First-principles data

compound  space group  case  theory  result
CuSnO$_2$  P4mm  -  r2SCAN+rVV10  DOS within ~0.2 eV of E$_F$ 0.381 states/eV per atom; average v$_F$ 3.696 10⁵ m/s
Nb$_3$Mo$_3$CuAl  Pmm2  -  PW91  DOS within ~0.2 eV of E$_F$ 1.058 states/eV per atom
Sr$_2$TiRuO$_6$  I4/m  +0.5% biaxial strain parallel to (100)  GGA-PBE  DOS within ~0.2 eV of E$_F$ 0.590 states/eV per atom; elastic strain energy 0.510 meV per atom; average in-plane stress (σ$_{xx}$ + σ$_{yy}$)/2 (tensile > 0) 1.549 GPa
AuPbO2  P63/mmc  -0.8% uniaxial strain along [0001]  GGA-PBE  DOS within ~0.2 eV of E$_F$ 0.367 states/eV per atom; elastic strain energy 0.405 meV per atom; uniaxial normal stress (compression negative) -0.899 GPa